[r2SCAN ΔSCF on r2SCAN+rVV10 geometries] clean monoclinic HfO2(-111) surface, Hf atom (in C6H18HfN3; bonded to 3 N, and to 3 O of the surface) of the adsorbed product of the step Hf(NMe2)4 → Hf(NMe2)3* + NMe2*, surface coverage 0.76 nm⁻² (remark: not checked against measurements; the product may have lower forms; less sure for a transition metal in a compound): Hf 4f7/2 binding energy shift relative to Hf bonded to 4 N in gas-phase Hf(NMe2)4 = 0.95 eV, initial-state part of the Hf 4f7/2 shift (relative to Hf bonded to 4 N in gaseous Hf(NMe2)4) = 1.87 eV, final-state (screening) part of the Hf 4f7/2 shift (relative to Hf bonded to 4 N in gaseous Hf(NMe2)4) = -0.92 eV
[HSE06 ΔSCF on r2SCAN+rVV10 geometries] amorphous SiO2 with 4.1 OH per nm², Hf atom (in C8H20HfN2; bonded to 2 N, and to 2 O of the surface) of the adsorbed product of the step O-H* + O-Hf(NEt2)3* → (O)2Hf(NEt2)2* + HNEt2 (earlier: Hf(NEt2)4 binds at O-H and loses NEt2 as HNEt2), coverage 0.69 per nm² (remark: not checked against measurements; one small patch, and a learned potential made the glass; the surface is metastable, as it has a lower form; the product may have lower forms; less sure for a transition metal in a compound): core-level Hf 4f7/2 binding-energy shift (relative to Hf bonded to 4 N in gaseous Hf(NEt2)4) = 0.97 eV
[HSE06 ΔSCF on r2SCAN+rVV10 geometries] gaseous tetrakis(ethylmethylamido)hafnium (Hf(NEtMe)4), Hf atom (bonded to 4 N), one molecule in free space (remark: its lab check passed, but lacked some of these elements; less sure for a transition metal in a compound): Hf 4f7/2 core-level shift with respect to Hf bound to 4 Cl atoms in gaseous HfCl4 = -4.14 eV